When the reaction Hf(NMe2)4 → C8H23HfN4* + H* (by C-H scission; Hf(NMe2)4 = tetrakis(dimethylamido)hafnium) at a full inhibitor layer of diethyl sulfide (bound by Et2S → C2H5S* + C2H5*; 2.5 per nm²) on bare Ru(0001) (1.57 nm² cell, gas at 10 Pa) is calculated with transition-state theory on rev-vdW-DF2//r2SCAN+rVV10 (remark: not checked against measurements; the inhibitors move aside, over an unknown barrier; with estimated vibrations), the Arrhenius activation energy of the reaction from the adsorbed state (250 °C) is 1.06 eV, the log10 of the rate constant of the reaction from the adsorbed state in s⁻¹ (250 °C) is -1.6, the log10 of the reverse rate constant in s⁻¹ (250 °C) is 7.3 and the log10 of the reaction probability per collision (250 °C) is -14.7.